AlV3 in P4/mmm was studied in r²SCAN, where its electrons per atom (filled shells, V 3d) equals 4.0, its band centre from the Fermi level (filled shells, V 3d) equals -1.88 eV, its electrons per atom (filled shells, Al 3p) equals 2.6 and its band centre from the Fermi level (filled shells, Al 3p) equals -3.09 eV.
Within r²SCAN, AlZn6 in P4/nbm is found to have a reflectance (450 nm) of 90 %, a reflectance (550 nm) of 89 %, a reflectance (633 nm) of 88 % and a reflectance (650 nm) of 88 %.
Within r2SCAN+rVV10, C12H18 in P-1 is found to have a shear modulus of 6.2 GPa, a Young's modulus of 16.1 GPa, a Poisson ratio of 0.29, a density of 1.19 g/cm³, a hydrostatic bulk modulus of 12.2 GPa and a universal anisotropy index of 9.6.
Within r²SCAN, GaAu14Pd in Amm2 is found to have a mean Bader basin volume (Pd) of 15.9 Å³, a mean Bader basin volume (Au) of 17.7 Å³ and a mean Bader basin volume (Ga) of 13.0 Å³.